Ni-Be compound NiBe2 (I4/mmm) | r²SCAN | crystallographic density Dx 5.01 g/cm³ | E_compound − E_competing phases 33 meV per atom | energy of cohesion 4.40 eV per atom | electronic DOS g(EF) 0.29 per eV per atom
YSb3Se6 (P21/m) | r²SCAN+rVV10 | crystallographic density Dx 5.73 g/cm³ | E_compound − E_competing phases 46 meV per atom | energy of cohesion 3.61 eV per atom
spinel Cu2GeO4 (I41/amd) | r²SCAN+U | crystallographic density Dx 5.88 g/cm³ | E_compound − E_competing phases 16 meV per atom
copper zirconium telluride Cu4ZrTe4 (I-42m) | r²SCAN | crystallographic density Dx 6.36 g/cm³ | E_compound − E_competing phases 43 meV per atom | energy of cohesion 3.76 eV per atom
Co-Ga-Al compound CoGa2Al6 (P-62m) | r²SCAN | crystallographic density Dx 4.25 g/cm³ | E_compound − E_competing phases 54 meV per atom | energy of cohesion 3.67 eV per atom | electronic DOS g(EF) 0.26 per eV per atom
HgPo (Fm-3m) | HSE06 | crystallographic density Dx 11.25 g/cm³ | E_compound − E_competing phases 155 meV per atom [lab value: density 11.1 g/cm³ (halite type)]
triclinic V2NiO6 | r²SCAN | crystallographic density Dx 4.42 g/cm³ | E_compound − E_competing phases -4 meV per atom | energy of cohesion 5.69 eV per atom
In4Sb3Se (I4/mmm) | r²SCAN+rVV10 | crystallographic density Dx 6.98 g/cm³ | E_compound − E_competing phases 99 meV per atom | energy of cohesion 2.92 eV per atom | electronic DOS g(EF) 0.37 per eV per atom